DFT results

rhombohedral Au3Be4Cd in R3 by DFT-PBE => density of states within about 0.4 eV of the Fermi energy 0.209 states/eV per atom
orthorhombic CHfN2Zr2 in Immm by DFT-r2SCAN => density of states within about 0.4 eV of the Fermi energy 0.246 states/eV per atom
TaWSSe3 in P3m1 by PBE+D3(BJ) (remark: doubtful) => density of states within about 0.4 eV of the Fermi energy 0.378 states/eV per atom
monoclinic Al2Hf2NiTi3Zr in Pm by DFT-PBEsol => density of states within about 0.4 eV of the Fermi energy 1.042 states/eV per atom, ΔH_mix relative to Hf3Ti3NiAl2 (Amm2) and Zr3Ti3NiAl2 (Amm2) 3.002 meV atom⁻¹